ordered Hf₀.₅Zr₀.₅O₂ in #2, W interstitial, alloy with an ordered atomic arrangement by DD-RSH-CAM (remark: a lower state may be missing; spin-orbit coupling matters here, and is left out; less sure for a partly filled d or f shell; this method missed its lab check) => (0/2-) transition level above the valence band 5.73 eV, (0/2-) transition level below the conduction band 0.80 eV
α-alumina in #167, Pt substituting for Al, M_tot = 1 μ_B at q = -4, M_tot = 0 μ_B at q = -5 by DD-r2SCAN (remark: it has rearranged away from the named sites; one charge is never the lowest (negative U); the same atoms are lower as another defect; an unsure charge correction) => (4-/5-) transition level above the valence band 7.79 eV, (4-/5-) transition level below the conduction band 2.36 eV
hexagonal gallium nitride, Al–Li complex (Al_Ga–Li_Ga), M_tot = 1 μ_B at q = -1, M_tot = 0 μ_B at q = -2 by DFT-HSE06 => (-/2-) double acceptor level above the valence band 1.16 eV, (-/2-) double acceptor level below the conduction band 2.05 eV
β-silicon nitride, vacancy–H complex (V_Si–Hᵢ), M_tot = 1 μ_B at q = -2, M_tot = 0 μ_B at q = -3 by DFT-r2SCAN (remark: one charge is never the lowest (negative U); this method missed its lab check) => (2-/3-) triple acceptor level above the valence band 1.82 eV, (2-/3-) triple acceptor level below the conduction band 3.17 eV
monoclinic HfO2 in P21/c, F on O's site next to Lu on Hf's site, on the O site with 3 Hf neighbours at a mean 2.08 Å, net spin 0 μB at charge 0 and 1 μB at charge -1 by DFT-r2SCAN (remark: depends on the cell's size; one charge would lose its carrier to a band; this method missed its lab check) => (0/-) acceptor level above the valence band 4.79 eV, (0/-) acceptor level below the conduction band -0.21 eV
orthorhombic antimony selenide in #62, W interstitial by DFT-HSE06 (remark: a lower state may be missing; spin-orbit coupling matters here, and is left out; less sure for a partly filled d or f shell; a charge may not be stable; this method missed its lab check) => (-/2-) double acceptor level above the valence band 1.20 eV, (-/2-) double acceptor level below the conduction band 0.24 eV, (2-/4-) transition level above the valence band 1.23 eV, (2-/4-) transition level below the conduction band 0.21 eV
Dy2O3 in Ia-3, Sr on Dy's site, on the 8a site with 6 O neighbours at a mean 2.28 Å by DD-RSH-CAM (remark: the host's gap may be too wide; this method missed its lab check; 4f levels left out) => (+/-) transition level above the valence band 1.75 eV, (+/-) transition level below the conduction band 4.98 eV
ordered In₀.₂₅Al₀.₇₅P in #215, La substituting for In, alloy with an ordered atomic arrangement by DFT-HSE06 (remark: less sure for a partly filled d or f shell; a charge may not be stable; the host's gap may be too narrow) => (+/0) donor level above the valence band 0.08 eV, (+/0) donor level below the conduction band 2.33 eV
diamond cubic silicon, In–Zn complex (In_Si–Zn_Si), charge-state-specific ground-state geometry by DD-r2SCAN => (0/-) acceptor level above the valence band 0.25 eV, pressure derivative of the (0/-1) level position above the valence-band maximum -1 meV/GPa, linear pressure coefficient of E_CBM − ε(0/-1) -16 meV/GPa
ordered Mg₀.₂₅Zn₀.₇₅Se in #215, Ru substituting for Zn, alloy with an ordered atomic arrangement by DD-RSH-CAM (remark: less sure for a partly filled d or f shell) => (2+/+) double donor level above the valence band 0.33 eV, (2+/+) double donor level below the conduction band 3.04 eV, (+/0) donor level above the valence band 0.90 eV, (+/0) donor level below the conduction band 2.47 eV, (0/-) acceptor level above the valence band 2.54 eV, (0/-) acceptor level below the conduction band 0.83 eV